Simulation summary

grattarolaite (Fe3O7P) by r2SCAN+U+rVV10 → enthalpy of formation -2.0 eV per atom
F22La3TaZr2 (space group I4/mmm) by a learned potential, on a structure that the potential relaxed and DFT didn't → V_MLIP (MLIP-relaxed geometry, not DFT-relaxed) 19.95 Å^3/atom, MLIP formation energy (MLIP-relaxed structure, no DFT relaxation) -3.950 eV per atom, MLIP energy above competing phases (MLIP-relaxed structure, no DFT relaxation) 114 meV per atom
BaMgS4Si (space group I222) by HSE06 hybrid DFT → calculated E_gap 4.4 eV
EuO7P2Rb (space group R3m) by GGA-PBEsol → f → unoccupied band transition energy within Hubbard-I 8.9 eV
Bi2Cs2MgSr (space group P2_1/m) by HSE06 hybrid DFT → calculated lowest direct bandgap 1.21 eV
BeHfPt (space group P6_3/mmc) by r2SCAN meta-GGA → volume 15 Å^3/atom
Ba2MnO6Pu (space group Fm-3m) by r2SCAN+U → calculated lowest direct bandgap 0.44 eV
Cl3InSn (space group Cmcm) by r2SCAN+rVV10 → volume 29 Å^3/atom
Ni2SbSn (space group P-6m2) by r2SCAN meta-GGA → crystal density 8.74 g cm⁻³, decomposition energy ΔEd (compound minus competing phases) -9 meV per atom, E_coh 4.03 eV per atom, density of states at the Fermi energy 0.49 per eV per atom
BrClPt (space group Cm) by HSE06 hybrid DFT → calculated lowest direct bandgap 2.78 eV
olivine-type Ca2Se4Si by r2SCANh → volume 28 Å^3/atom
MgNiF5 (space group P-1) by r2SCAN+U → net spin moment 0.0 μB per atom
LiNaSe4Tl2 (space group I-4) by HSE06 hybrid DFT → calculated E_gap 1.6 eV
H2Li2SSe (space group Pma2) by r2SCAN+rVV10 → calculated lowest direct bandgap 3.35 eV
Br4CuRb (space group C2/c) by r2SCAN+rVV10 → enthalpy of formation -0.9 eV per atom
CrO (space group P4_2/mmc) by r2SCAN+U → crystal density 4.80 g cm⁻³
O3RbTa (space group Pm-3m) by HSE06 hybrid DFT → calculated E_gap 3.5 eV
KP2SbZn4 (space group R-3m) by GGA-PBE → enthalpy of formation -0.3 eV per atom
Li5O6Re (space group C2/m) by r2SCAN meta-GGA → reaction energy for O2 evolution 6.21 eV per molecule, weight fraction released as O2 in the first step 17.7 %
Li3N4Na (space group Pmmm) by r2SCAN meta-GGA → crystal density 1.92 g cm⁻³, E_coh 3.40 eV per atom, density of states at the Fermi energy 0.20 per eV per atom
AlPtSc (space group Pnma) by the RPA on formation and cohesion (on PBEsol's orbitals) → RPA-calculated E_form -1.18 eV per atom
As4O2S3 (space group P2_1/m) by r2SCAN+D4 → enthalpy of formation -0.5 eV per atom
N3TaV2 (space group P-6m2) by r2SCAN meta-GGA → G 258.8 GPa, modulus of elasticity in tension 622 GPa
Lu4Ta3Os9 (space group Pm-3m) by r2SCAN meta-GGA → compression modulus 225 GPa